Compound, Space group, Case, Method, Result
Ta3Pt, "Pm-3n, #223", -, MACE-MPA-0 (machine-learned potential), ΔHf -0.45 eV per atom
Fe14CoGe, "Cmmm, #65", "neutral vacant Fe site (site 1 of 6), 32-atom host supercell, chemical potentials taken from the elemental phases", DFT (PBEsol), formation energy E_f 2.41 eV